trigonal C3 Hf1 Ta1 V1 (space group P-3m1); DFT-PBE; lattice parameter a 3.156 Å; length of lattice vector c 15.24 Å; ρ 11.28 g/cm^3; average nearest-neighbor distance 2.197 Å; shortest Hf–neighbor distance in the first coordination shell 2.260 Å; maximum distance from Hf to its first-shell neighbors 2.312 Å
monoclinic Al2 In3 N4 Sb1 (space group Cm); DFT (LDA) (remark: doubtful: it includes the strain energy of another functional's geometry); formation energy per atom -0.49 eV/atom
Pb2ZrTiO6 (space group P4mm); DFT-PBE (remark: doubtful); average electron effective mass 0.97 m0
tetragonal Fe1 Te2 Zn1 (space group P-4m2), [110] axis strained uniaxially by +3.6%; rev-vdW-DF2; lattice parameter a 4.082 Å; length of lattice vector c 6.046 Å; ρ 6.214 g/cm^3; average nearest-neighbor distance 2.663 Å; shortest Fe–neighbor distance in the first coordination shell 2.663 Å; maximum distance from Fe to its first-shell neighbors 2.960 Å